Computed values

Ir(111), with a quarter layer of O in fcc hollows (2×2), etch step *Ir + *OH + HCl(g) → *Ir-Cl + H2O(g) (HCl turning OH into H2O; once the site has reacted with 1 HCl), 1.02 nm² cell
functional: rev-vdW-DF2//r2SCAN+rVV10
remark: not checked against measurements
energy of reaction between the separated reactants and the separated products: -0.86 eV
best-site net reaction energy including product desorption, relative to the separated reactants: -1.00 eV
E(adsorbed products) − E(separated reactants): -1.77 eV

reaction Me-amd* + O* → CH3NC(CH3)NCH2* + OH* on Ru(10-15), Me-amd: N,N'-dimethylacetamidinate
functional: r2SCAN+rVV10//rev-vdW-DF2
remark: not checked against measurements
energy of reaction with all species adsorbed separately: 0.24 eV

Ge monolayer on Si(001)-(2×1), bare except at the reaction site, reaction GaCH3* → Ga* + CH3* (decomposition of an adsorbed fragment; the group's CH3 moves to a surface Ge atom that is two bonds from its site) bridging the two atoms of one dimer (Ge and Ge), surface supercell of 2.36 nm²
functional: rev-vdW-DF2//r2SCAN+rVV10
remark: not checked against measurements; the initial surface has a lower form; the surface rearranged as it relaxed
reaction energy ΔE: -0.97 eV

reaction Ru(chd)* → Ru(cyclo[CH2CHCHCHCHCH])* + H* on Al-terminated RuAl(100), chd: 1,3-cyclohexadiene
functional: optB88-vdW//rev-vdW-DF2
remark: this method puts whole depositions too far uphill
energy of reaction with all species adsorbed separately: 0.20 eV

Cu (111), bare, reaction HfCp(NMe2)3 → C11H22HfN3* + H* (by C-H scission; HfCp(NMe2)3 = (cyclopentadienyl)tris(dimethylamido)hafnium) at a full inhibitor layer of 1,3-dimethylimidazol-2-ylidene (bound by IMe → C5H7N2* + ½ H2; 3.4 per nm²), less one molecule per cell,, supercell area of 1.48 nm²
functional: rev-vdW-DF2//r2SCAN+rVV10
remark: not checked against measurements; a product has no bond to the surface, and might desorb; the inhibitors move aside, over an unknown barrier
ΔE<sub>rxn</sub> (separated reactants → adsorbed products): 0.64 eV

reaction Ti(CH3)2Cp2* + H* → Ti(CH3)2(Cp)* + CpH* on Si-terminated C54-TiSi2(111)
functional: r2SCAN+rVV10//rev-vdW-DF2
remark: this method puts whole depositions too far uphill
energy of reaction with all species adsorbed separately: 0.21 eV

the reaction O2* → 2 O* on W(110)
functional: rev-vdW-DF2
remark: not checked against measurements
energy of reaction with all species adsorbed separately: -6.97 eV

pristine TiN(100), reaction MoCl5 → MoCl4* + Cl* at a full inhibitor layer of hexanethiol (bound by HexSH → C6H13S* + ½ H2; 5.6 per nm²), less one molecule per cell,, supercell area of 1.78 nm²
functional: rev-vdW-DF2//r2SCAN+rVV10
remark: not checked against measurements; other bonds change too; the inhibitors move aside, over an unknown barrier
ΔE<sub>rxn</sub> (separated reactants → adsorbed products): -3.03 eV

the reaction CCHCHCC* → CHCHCC* + C* on Mo(111)
functional: RPBE//rev-vdW-DF2
remark: not checked against measurements
energy of reaction with all species adsorbed separately: 0.11 eV

amorphous Al<sub>2</sub>O<sub>3</sub> with 7.2×10¹⁴ OH/cm², reaction [C2H5O]* + HfCl4 → Cl* + [C2H5O]HfCl3 at a full inhibitor layer of ethanol (bound by EtOH + OH* → C2H5O* + H2O; 5.4 per nm²), less one molecule per cell,, supercell area of 1.11 nm²
functional: rev-vdW-DF2//r2SCAN+rVV10
remark: not checked against measurements; one patch of a glass that a learned potential made; the slab has a lower form
E(separated products) − E(separated reactants): 0.25 eV

the reaction N(CH3)2* → CH3NCH2* + H* on Ni-terminated δ-Ni2Si(100) (axes b < a < c)
functional: r2SCAN+rVV10//rev-vdW-DF2
remark: not checked against measurements
energy of reaction with all species adsorbed separately: 0.40 eV

amorphous SiO<sub>2</sub> with 4.1×10¹⁴ OH/cm², reaction [C2H2N3]* + Ru(tmm)(CO)3 → [C2H2N3]Ru(tmm)(CO)2* + CO (Ru(tmm)(CO)3 = tricarbonyl(trimethylenemethane)ruthenium) at a full inhibitor layer of 1,2,4-triazole (bound by triazole + OH* → C2H2N3* + H2O; 3.4 per nm²), supercell area of 1.45 nm²
functional: ωB97M-V//r2SCAN+rVV10
remark: not checked against measurements; one patch of a glass that a learned potential made; the slab has a lower form
ΔE<sub>rxn</sub> (separated reactants → adsorbed products): 0.11 eV
E(separated products) − E(separated reactants): 0.29 eV

formation of AlI* and acac* from Al(acac)I* on the Al/Sc-terminated (111) face of Al<sub>3</sub>Sc, acac: acetylacetonate
functional: rev-vdW-DF2
remark: this method puts whole depositions too far uphill
energy of reaction with all species adsorbed separately: 0.30 eV

the reaction SiH2F* → SiHF* + H* on Si-terminated CoSi2(111)
functional: optB88-vdW//rev-vdW-DF2
remark: not checked against measurements
energy of reaction with all species adsorbed separately: -0.23 eV

native-oxide model for ruthenium consisting of a disordered RuO<sub>2</sub> layer on Ru(0001) with 3.8 OH per square nanometre, reaction Ru(tmm)(CO)3 → Ru(tmm)(CO)2* + CO (Ru(tmm)(CO)3 = tricarbonyl(trimethylenemethane)ruthenium) at a full inhibitor layer of (dimethylamino)trimethylsilane (bound by SiMe3(NMe2) + H* → SiC3H9* + C2H7N; 2.5 per nm²), less one molecule per cell,, supercell area of 1.57 nm²
functional: rev-vdW-DF2//r2SCAN+rVV10
remark: not checked against measurements; its electronic state is in doubt; one patch of a glass that a learned potential made
E(separated products) − E(separated reactants): -0.21 eV

dissociation of adsorbed Hf(NH<sub>2</sub>)Br into adsorbed Hf(NH<sub>2</sub>) and Br on the Hf/N-terminated HfN(100) surface
functional: rev-vdW-DF2
remark: this method puts whole depositions too far uphill; the program warned about an electronic state
energy of reaction with all species adsorbed separately: 0.99 eV

the reaction Rh(CH2CHCH2)(CO)2* → Rh(CH2CHCH)(CO)2* + H* on Al/Rh-terminated RhAl(110)
functional: r2SCAN+rVV10//rev-vdW-DF2
remark: this method puts whole depositions too far uphill
energy of reaction with all species adsorbed separately: 0.05 eV

SiFI3(ads) → SiI3(ads) + F(ads) on Si-terminated NbSi2(10-12)
functional: rev-vdW-DF2
remark: not checked against measurements
energy of reaction with all species adsorbed separately: -0.92 eV

hydroxylated (-111) surface of monoclinic ZrO<sub>2</sub>, with 4.5 bridging OH groups per nm², reaction HfCp(OMe)3 → Hf(C5H5)(OMe)2* + OMe* (with one of the surface's OH pulled off it and onto the Hf; HfCp(OMe)3 = (cyclopentadienyl)trimethoxohafnium), supercell area of 1.33 nm²
functional: optB88-vdW//r2SCAN+rVV10
remark: not checked against measurements; the product is barely a minimum
ΔE<sub>rxn</sub> (separated reactants → adsorbed products): -2.20 eV

reaction TaCp(CO)3* → TaCp(CO)2* + CO* on Si-terminated TaSi2(10-12)
functional: RPBE//rev-vdW-DF2
remark: this method puts whole depositions too far uphill; the surface itself rearranges
energy of reaction with all species adsorbed separately: -0.67 eV

vitreous Zn<sub>2</sub>SiO<sub>4</sub>, reaction Si-O + H2O → Si-OH + H-O of one molecule with one Si-O bond, at one typical 1.62 Å bond of the attacked SiO4 unit, leaving O shared by 1 Si and 2 Zn, its other bonds at 120° and 141° to this one
functional: r2SCAN+rVV10
remark: this method missed its lab check on reaction energies; a learned potential made the glass; other bonds change too; the search is unsure in glasses with a metal; the attacked bond doesn't fully break
net reaction energy E<sub>rxn</sub> (reference: molecule in vacuum and empty glass matrix, negative values favorable): 0.28 eV

hydroxylated β-Ga2O3(010), with 5.8 terminal OH and 5.8 bridging OH per nm², etch step *Ga + *OH + HCl(g) → *Ga-Cl + H2O(g) (HCl turning OH into H2O), 1.37 nm² cell
functional: r2SCAN+rVV10
remark: not checked against measurements
net energy change from isolated reactants to isolated products: -0.49 eV
E(separated products) − E(separated reactants) at the best site found: -0.61 eV
final-state energy relative to the separated reactants (products still adsorbed): -1.39 eV
E<sub>des</sub> of the gaseous product: 0.90 eV

vitreous Si<sub>2</sub>N<sub>2</sub>O, reaction Si-O + HBr → Si-Br + H-O of one molecule with one Si-O bond, local geometry of one site picked for low-energy transition and final states: 1.63 Å bond from the attacked Si (3 O and 1 N ligands) to the leaving O (bound to 2 Si, 120° apart)
functional: PBE0-D3(BJ) on r2SCAN+rVV10 geometries
remark: the same calculation in r2SCAN+rVV10 missed its lab check on reaction energies; a learned potential made the glass; the attacked bond doesn't fully break
net reaction energy E<sub>rxn</sub> (reference: molecule in vacuum and empty glass matrix, negative values favorable): -0.35 eV

borophosphosilicate glass with three B and two P to 14 Si (modelled as Si28B6P4O75), reaction B-O + H2O → B-OH + H-O of one molecule with one B-O bond, at one 1.35 Å bond picked as typical, with the attacked B bonded to 3 O, and the leaving O to 1 B and 1 Si at an angle of 142° to the bond
functional: r2SCAN+rVV10
remark: this method missed its lab check on reaction energies; the glass is a bond-switching model
net reaction energy E<sub>rxn</sub> (reference: molecule in vacuum and empty glass matrix, negative values favorable): -0.25 eV